Simulation summary

With hybrid DFT (HSE06), we obtain for the (101) surface of La2MgTe4 (space group I-42d) (top layer half a plane of La, then Te, from the bulk band edges) an ionization energy of 4.59 eV.